| Formula | Symmetry | Case | Method | Remark | Oxygen-17 hyperfine interaction tensor eigenvalue closest to zero [MHz] | Intermediate-magnitude principal value of the ¹⁷O hyperfine tensor [MHz] | ¹⁷O HFC principal value A$_{ii}$ (greatest in magnitude) [MHz] | Core spin-polarisation contribution to A$_{iso}$(¹⁷O) [MHz] |
|---|---|---|---|---|---|---|---|---|
| HfO2 | Pca21 | C on O's site next to interstitial H, charge 0, spin 1/2, on the O site with 3 Hf at a mean 2.10 Å, about C1 symmetry, nucleus: O with 3 Hf at 2.03 to 2.18 Å, 2.78 Å from the atom with the most spin | HSE06 | this charge is never the stable one; the electron may be partly the host's own | -5.13 | -5.34 | -23.5 | 4.84 |